Al4PtGd2Si2 [I4/mmm] / PBEsol / formation enthalpy: -0.8 eV/atom